When the Zr_Sr defect in SrPd4Ag (F-43m) (1 in every 4 substituted) is calculated with MS1 (remark: doubtful: it includes the strain energy of another functional's geometry), the substitution energy is -0.9 eV.
We ran rev-vdW-DF2 on the Au_Zn defect (site 3 of 3) in Hg2Zn3S5 (Cm) (1 in every 9 substituted) (remark: doubtful: it includes the strain energy of another functional's geometry) and found that its substitution energy is 2.6 eV.
When the La_Y defect (next to 6 Zn) in YZnSn (P6_3/mmc) (1 in every 12 substituted) is calculated with SevenNet-0 (machine-learned potential), the substitution energy is 0.0 eV.
When the As_Ge defect (site 2 of 2) in BaCaRh2Ge2 (P4mm) (1 in every 8 substituted) is calculated with PBEsol, the substitution energy is -0.4 eV.
We ran PET-OMat-S (machine-learned potential) on the Pb_Cu defect in Cu2GaAlTe4 (I-42m) (1 in every 8 substituted) and found that its substitution energy is 1.2 eV.
When the Na_Ga defect in Ga2S2Te (I4_1md) (1 in every 16 substituted) is calculated with r2SCAN, the substitution energy is 0.9 eV.
We ran PBEsol on the S_O defect in scrutinyite (PbO2) (1 in every 16 substituted) and found that its substitution energy is 2.3 eV.
When the S_P defect (site 2 of 3) in In6N2P3Sb (Pm) (1 in every 6 substituted) is calculated with PET-OMat-S (machine-learned potential), the substitution energy is -0.7 eV.
We ran r2SCAN+SOC on Zn substituting for Ga (site 1 of 2) in Ga3AlN2P2 (Amm2) (1 in 18) and found that its substitution energy is 0.8 eV.
When vanadium replacing Ti in TiMo2Si2C5 (R3m) (1 in every 4 substituted) is calculated with r2SCAN+SOC (remark: doubtful: it includes the strain energy of another functional's geometry), the substitution energy is 0.4 eV.
We ran HSE06 on the W_Sc defect in ScZrTe (P4/nmm) (1 in every 8 substituted) and found that its substitution energy is 3.9 eV.
When the K_Sr defect (next to 4 Rh and 4 Si) in Sr2Rh2GeSi (P4mm) (1 in every 8 substituted) is calculated with r2SCAN, the substitution energy is 1.2 eV.